First-principles data

compound	symmetry	theory	r²SCAN energy gap with spin-orbit interaction [eV]
CsAcPdO3	C2/m	r2SCAN + spin-orbit coupling	0.49